Computed values

Na4Ag3AuTe2Se2 (space group #42) was studied in DFT (PBE) (remark: doubtful: it includes the strain energy of another functional's geometry), where its energy of mixing from Na2Ag2TeSe and Na2Au2TeSe in the P4mm structure equals -6.226 meV/atom.